crystal & space group & method & result \\
\hline
tetragonal CdAl₄Sb₄S & I4̄ & r²SCAN+rVV10 & net magnetic moment 0.00 μB per atom \\
rhombohedral CdAlSbTe & R3m & r2SCAN & bulk modulus 39 GPa \\